Crystal & Space group & Functional & Atomic volume [Å3/atom] \\
\hline
HfSnS$_2$Se$_2$ & Imm2, #44 & DFT-r2SCAN & 25.3 \\
Cd3SSeTe & Imm2 & PET-OMat-S (machine-learned potential) & 30.6 \\